DFT results

crystal & space group & case & measured & functional & valence band maximum below the vacuum level [eV] \\
\hline
layered hexagonal AlN & No. 194 & (10-10)-oriented surface, 14.3 Å slab & AlN (P63mc): ionisation energy 9.5 eV (air-exposed epitaxial film, unchanged after sputter and anneal, synchrotron ARUPS) & r2SCAN+rVV10 & 4.81 \\